According to scalar-relativistic r2SCAN, the Be + K system (two neutral atoms in free space) (lowest electronic state found, classical scattering by the repulsive part of the potential, K striking Be at rest, by laboratory energy) (remark: not checked against measurements) has a −(1/N)(dE/dx)_n at E = 534 eV of 325 eV Å², a −(1/N)(dE/dx)_n at E = 1602 eV of 447 eV Å², a −(1/N)(dE/dx)_n at E = 5338 eV of 566 eV Å² and a −(1/N)(dE/dx)_n at E = 16015 eV of 599 eV Å².